We ran rev-vdW-DF2 on the reaction SiH3N(CH3)2* → SiH2N(CH3)2* + H* on Si-terminated NiSi2(111) precovered with 5.2 CH2CHCH2 per nm² (1.15 nm² cell) (remark: the layer has a lower arrangement that the search missed; the surface itself rearranges; the search may have missed a lower arrangement of the layer; the barrier may be too low, as DFT didn't follow the whole path) and found that its d(Si–H) at the transition state for the bond being cleaved is 2.47 Å, its ν_imag of the transition state (magnitude, slab frozen) is 843 cm^-1, its net Bader charge of the adsorbate at the transition state is -0.27 e and its ZPE correction to the forward barrier is -0.07 eV.
We ran DLPNO-CCSD(T)/CBS//B3LYP-D4 plus ωB97M-V/SMD solvation with no outer waters and a literature proton hydration energy on the acid–base equilibrium [Sc(C2HO4)(H2O)5]²⁺ ⇌ H⁺ + [Sc(C2O4)(H2O)5]⁺ in aqueous medium (ligand, in any protonation state: oxalate) (remark: the same calculation in ωB97M-V/SMD missed its lab check; the method's mean absolute error on like measurements is 4.4 log units) and found that its acidity constant pK_a at 25 °C is -5.0.